amorphous SiO₂ surface carrying 4.1 × 10¹⁴ OH/cm², loss peak (mostly the bend of OH bonded to Si; the higher in wavenumber of 2 such) in the infrared difference spectrum (after less before, reacting groups only, field normal to the surface, 20 cm-1 line width) of the step O-H* + O-Hf(C5H5)(NMe2)2* → (O)2Hf(C5H5)(NMe2)* + HNMe2 (earlier: HfCp(NMe2)3 binds at O-H and loses NMe2 as HNMe2), slab model with a cell area of 1.5 nm² by r2SCAN+rVV10 (remark: such values missed their lab check in r2SCAN+rVV10; one small patch, and a learned potential made the glass; the product may have lower forms) -> harmonic normal-mode frequency 1154 1/cm
bare monoclinic HfO2(-111), ligand transfer O* + MoF6 → O-MoF5* + F*, which hands F to a top Hf atom (originally bonded to 6 O), 1.31 nm² cell by r2SCAN+rVV10 -> Bader charge of the reacting Hf atom at the transition state 2.76 e, Bader charge of the reacting O atom at the transition state -1.00 e, Bader charge of the reacting Mo atom at the transition state 3.11 e, Bader charge of the reacting F atom at the transition state -0.73 e
Si substituting for Ni at the coincidence interface of NiAl(110) with two sheets of graphene, one solute atom per 1.04 nm², matched at 9:20 surface cells, rotated by 30°, graphene strained by 0.8% and -1.2% by r2SCAN+rVV10 (remark: the same calculation in r2SCAN missed its lab check; an idealized interface, with no sites tried inside the graphene; a lower, rearranged form isn't counted) -> free-surface minus interface segregation energy per solute atom (Rice-Wang, negative = embrittling), with the solute on the NiAl fracture surface 0.00 eV, change in ideal work of separation per unit area on solute segregation, solute remaining on the NiAl surface 0.00 J/m²
two-atom system of uncharged I and Re in free space, lowest-energy state found, separate α and β spatial orbitals by scalar-relativistic MP2 (remark: unlike r2SCAN's) -> N↑ − N↓ at 0.6 Å separation 2
reaction RhCp(CO)2* → Rh(cyclo[CCHCHCHCH])(CO)2* + H* on Rh(111) precovered with 5.1 H per nm², periodic surface cell of 1.57 square nanometres by harmonic transition-state theory on r2SCAN+rVV10//rev-vdW-DF2 (remark: the same calculation in rev-vdW-DF2 missed its lab check on clean surfaces' barriers; the slab's lower magnetic state isn't used; may be too fast, as any rise to the separated fragments isn't counted) -> log10 of the forward rate coefficient in s⁻¹ at 200 °C 8.8, log10 of the forward rate coefficient in s⁻¹ at 300 °C 9.4, log10 of the forward rate coefficient in s⁻¹ at 400 °C 9.8, common logarithm of the reaction probability per surface collision from the gas phase at 300 °C, layer blocking not included 0.0
amorphous multicomponent oxide with In, Ga and Zn cations in a mole ratio of 4:2:3, O atom (bonded to 1 In, 1 Ga and 2 Zn; 3.52 Å from the defect) at an O vacancy (charge +2; the missing O was bonded to 3 In and 1 Ga; nearest metals In at 2.0 Å, In at 2.4 Å, In at 2.7 Å, Ga at 2.9 Å and In at 3.2 Å) by r²SCAN (remark: not checked against measurements; a learned potential made the glass; without the cell's charged background, about 0.2 eV higher per unit of positive charge; with the core hole its sign may differ) -> O 1s BE shift (initial state only) vs. mean O BE of the defect-free film -0.29 eV, change in the atom's initial-state O 1s binding energy on introducing the defect -0.16 eV
N_O in amorphous In-Ga-Zn-O (In:Ga:Zn = 4:1:1), where the removed O had bonds to Ga (2.00 Å), Zn (2.07 Å) and In (2.27 and 2.30 Å) by HSE06 (relaxed in HSE06) (remark: a learned potential made the glass; not checked against measurements, and a related check on crystals missed; the RPA puts such levels lower in energy; one site in one model) -> (+/-) CTL below the CBM 0.24 eV
reaction of adsorbed SiCH₃ with adsorbed H to form adsorbed CH₄ and adsorbed Si on copper (111) by optB88-vdW//rev-vdW-DF2 (remark: not checked against measurements) -> ΔrE for separately adsorbed species 0.29 eV
Ge1 Si3 (space group P4̄m2), Ruᵢ defect, ordered alloy, under the most favorable growth conditions for the defect, Δμ_Ru = -1.7 eV relative to the elemental phase by r2SCAN with HSE06 band edges (remark: a lower state may be missing; not converged with the cell's size; not checked against measurements) -> defect formation energy at the valence band maximum (q = -1) 4.45 eV
reaction Mo(CH3C(CH2)(CH3)N)* → Mo* + CH3C(CH2)(CH3)N* on Mo/N-terminated β-Mo2N(001) by RPBE//rev-vdW-DF2 (remark: this method puts whole depositions too far uphill) -> ΔrE for separately adsorbed species 0.43 eV
Cu3Au (space group Pm-3m), slip by 1/2[1-10] on (111), between atomic planes 2.16 Å apart by LDA on r2SCAN geometries (remark: not checked against measurements) -> unstable SFE with both in-plane and out-of-plane relaxation 326 mJ/m²
SiCl3CH3 adsorbed on Si-terminated MnP-type RhSi(011) (axes b < a < c) by detailed balance with unit sticking on optB88-vdW//rev-vdW-DF2 (remark: the same calculation in rev-vdW-DF2 missed its lab check on binding energies) -> log10 of the desorption rate constant in s⁻¹ at 200 °C 10.4, log10 of the desorption rate constant in s⁻¹ at 300 °C 11.3, log10 of the desorption rate constant in s⁻¹ at 400 °C 11.9
removal of one iodine atom from an isolated AlI₂ molecule to leave AlI by ωB97M-V//ωB97X-D3(BJ) (remark: not checked against measurements) -> bond dissociation energy D_0 1.44 eV
Ruddlesden-Popper Sr3Ti2O7 with 2 La for Sr and 2 Na for Sr in 2 formula units, lowest arrangement found, stress-free, space group Cc by LDA (remark: not checked against measurements) -> computed VBM–CBM gap 2.33 eV
surface step CH₃C(O)O* + O* → CH₂C(O)O* + OH* on the (0001) face of ruthenium by r2SCAN+rVV10//rev-vdW-DF2 (remark: the same calculation in rev-vdW-DF2 missed its lab check; the barrier may be too low, as DFT didn't follow the whole path) -> reaction barrier referenced to the separately adsorbed reactants 2.03 eV
suspended 6-cation-layer-thick TiO₂ membrane cut parallel to the (001) plane of anatase (I41/amd), 2 by 2 cell, each surface having taken up 3 NH₃ for every 57 Å² by r2SCAN+rVV10 (remark: not checked against measurements; these methods wrongly put other TiO2 phases below rutile) -> E − E(bulk P42/mnm rutile + free NH₃) at 0 K 151.7 meV per cation, ΔE_bulk of the parent crystal vs. rutile (P42/mnm) -4.3 meV per cation
InGaZnO₄ (amorphous), 24 In atoms, quenched, defect-free, sample ID 4 by r2SCAN with semicore states (remark: such values missed their lab check, which had only other elements; a learned potential made the glass) -> mean absolute ¹¹⁵In NQCC (C_Q) over all In nuclei 204 MHz, site-averaged magnitude of the ¹¹⁵In NMR quadrupolar coupling C_Q (12 sites with 5 O in the first coordination shell) 234 MHz, site-averaged magnitude of the ¹¹⁵In NMR quadrupolar coupling C_Q (10 sites with 6 O in the first coordination shell) 169 MHz
ferroelectric orthorhombic (Pca2_1) Hf₀.₂₅Zr₀.₇₅O₂ with 6.25% uncompensated oxygen vacancies (per O site), all stresses relaxed to zero, one SQS model Zr₂₄Hf₈O₆₀, homogeneous (not domain-wall) switching with polar and spacer layers swapped by r²SCAN (remark: not checked against measurements; an electronic state is unsure) -> energy of the switched state referenced to the as-built state, dopants staying on the same sites 17.3 meV per formula unit
monoclinic zirconia, S_O defect, at the O site with 3 Zr neighbors (average distance 2.09 Å), spin moment 0 μB in the 0 charge state and 1 μB in the -1 charge state by DD-r2SCAN (remark: from an extrapolated curve; such values missed their lab check) -> Franck–Condon shift dFC in charge state -1, from the geometry of charge state 0 0.70 eV, Huang–Rhys S of the final charge state -1 after a vertical transition at the geometry of charge state 0 15
H interstitial defect in amorphous In₂O₃, charge: -1, H–In bonds: 1.86 Å and 1.87 Å, nearest O to H: 2.40 Å by r²SCAN (remark: a learned potential made the glass; this method's wavenumbers just missed their lab check) -> maximum harmonic vibrational wavenumber of H 1692 1/cm, Bader net charge on hydrogen -0.46 e
a shorted capacitor of wurtzite Al0.67Sc0.33N (0001) between N-ended WN(0001) electrodes, 8 cation planes thick, ordered alloy with zigzag chains of the rarer cation, NiAs-type WN strained to fit the film, abrupt single-domain model by PBEsol on r2SCAN+rVV10 geometries (remark: the same calculation in r2SCAN+rVV10 missed its lab check; an electrode reconstructed; a band edge is near the Fermi level in r2SCAN+rVV10, so carriers may spill into the film; includes any change in the interface's bonding) -> change in electron barrier height on polarisation reversal (pointing away from the electrode minus towards it) -0.36 eV
two-atom system of uncharged H and Zn in free space, lowest-energy state found, with respect to the isolated atoms by scalar-relativistic Hartree-Fock (remark: not checked against measurements) -> potential energy of interaction with the atoms 0.6 Å apart 36.47 eV, potential energy of interaction with the atoms 0.7 Å apart 22.04 eV, potential energy of interaction with the atoms 0.8 Å apart 13.42 eV, potential energy of interaction with the atoms 0.9 Å apart 7.998 eV, potential energy of interaction with the atoms 1 Å apart 4.511 eV, potential energy of interaction with the atoms 1.1 Å apart 2.274 eV
scandium trialuminide (space group Pm3̄m), Mo substituting for Sc at the (111) coherent twin boundary, twin and matrix are mirror images by r2SCAN (VASP) -> relaxation volume Ω_rel in the bulk-like region distant from the fault -10.1 Å^3
8-formula-unit anatase TiO₂ supercell with 1 C substituted for Ti, stress-free, space group P1, the ideal anatase cell's axes a ≤ b by PBEsol on r2SCAN+rVV10 geometries (remark: not checked against measurements) -> average Born effective charge of O along the a axis -2.84 e, site-averaged b-axis Born effective charge of oxygen -2.60 e, mean Born effective charge Z*cc of O -2.51 e